Computed values

## SiO2 (P3121), α-quartz structure, in shear on (01-11) along [-12-1-3], other stresses relaxed
r2SCAN results
remark: the indices depend on the axes' setting, which may be turned 180° about c from the usual one
strain along the plane normal under 1.4% shear: 0.0 %
strain along the plane normal under 3.5% shear: 0.0 %
strain along the plane normal under 7% shear: 0.1 %
strain along the plane normal under 10.5% shear: -0.1 %
strain along the plane normal under 14% shear: -0.4 %
strain along the plane normal under 17.5% shear: -1.0 %

## rhodium (Fm-3m, #225), sheared along [001] on (110), cell otherwise free to relax
r2SCAN results
remark: run without spin, though a magnetic state lies lower at the highest stress; past the first instability in r2SCAN
strain along the plane normal under 31.5% shear: 1.2 %

## gold (Fm-3m, #225), sheared along [001] on (110), cell otherwise free to relax
r2SCAN results
strain along the plane normal under 1.4% shear: 0.0 %
strain along the plane normal under 3.5% shear: -0.1 %
strain along the plane normal under 7% shear: -1.0 %

## iridium (Fm-3m, #225), biaxial tension, ε<sub>xx</sub> = ε<sub>yy</sub>, σ<sub>zz</sub> = 0, z ⊥ (100)
r2SCAN results
ε<sub>zz</sub> at ε<sub>xx</sub> = ε<sub>yy</sub> = 0.8%: -0.6 %
ε<sub>zz</sub> at ε<sub>xx</sub> = ε<sub>yy</sub> = 2%: -1.5 %
ε<sub>zz</sub> at ε<sub>xx</sub> = ε<sub>yy</sub> = 4%: -3.0 %
ε<sub>zz</sub> at ε<sub>xx</sub> = ε<sub>yy</sub> = 6%: -4.6 %

## GaAs (F-43m), ordered alloy with Al on 1 of 4 Ga sites, neutral Ga3AlAs4 cell of symmetry P-43m, in shear on (111) along [11-2], other stresses relaxed
r2SCAN results
strain along the plane normal under 21% shear: 0.0 %
strain along the plane normal under 24.5% shear: -0.1 %
strain along the plane normal under 28% shear: -0.3 %
strain along the plane normal under 31.5% shear: -0.6 %
strain along the plane normal under 35% shear: -0.9 %
strain along the plane normal under 38.5% shear: -1.4 %

## aluminum nitride (P6<sub>3</sub>mc, #186), hexagonal wurtzite, shear plane (11-22), shear direction [11-2-3], cell otherwise free to deform
r2SCAN results
strain along the plane normal under 1.4% shear: 0.0 %
strain along the plane normal under 3.5% shear: 0.0 %
strain along the plane normal under 7% shear: 0.2 %
strain along the plane normal under 10.5% shear: 0.4 %
strain along the plane normal under 12.2% shear: 0.5 %
strain along the plane normal under 14% shear: 0.6 %

## silicon (Fd-3m, #227), ordered substitutional alloy with As occupying 1/32 of the Si sites, neutral Si<sub>31</sub>As supercell, space group I-43m, (111)[11-2] shear, all other stress components relaxed
r2SCAN results
strain along the plane normal under 21% shear: 0.5 %
strain along the plane normal under 24.5% shear: 0.2 %
strain along the plane normal under 28% shear: -0.1 %
strain along the plane normal under 31.5% shear: -0.4 %
strain along the plane normal under 35% shear: -0.8 %
strain along the plane normal under 38.5% shear: -1.3 %

## indium phosphide (F-43m, #216), ordered substitutional alloy with C occupying 1/8 of the In sites, neutral In<sub>7</sub>CP<sub>8</sub> supercell, space group F-43m, (111)[11-2] shear, all other stress components relaxed
r2SCAN results
strain along the plane normal under 21% shear: -0.6 %
strain along the plane normal under 22.8% shear: -0.9 %
strain along the plane normal under 24.5% shear: -2.6 %

## hafnium oxide (P2<sub>1</sub>/c, #14), baddeleyite type, a < b < c, β = 100°, shear plane (110), shear direction [00-1], all other σ<sub>ij</sub> = 0
r2SCAN results
strain along the plane normal under 12.2% shear: 0.0 %

## copper (Fm-3m, #225), sheared along [110] on (001), cell otherwise free to relax
r2SCAN results
remark: past the first instability in r2SCAN
strain along the plane normal under 17.5% shear: 6.2 %
strain along the plane normal under 21% shear: 7.8 %
strain along the plane normal under 24.5% shear: 9.4 %
strain along the plane normal under 28% shear: 10.9 %

## titanium (P6<sub>3</sub>/mmc, #194), sheared along [-12-10] on (10-10), cell otherwise free to relax
r2SCAN results
remark: in r2SCAN the structure is unstable, or nearly so, even before it's strained
strain along the plane normal under 12.2% shear: 3.0 %
strain along the plane normal under 14% shear: 4.1 %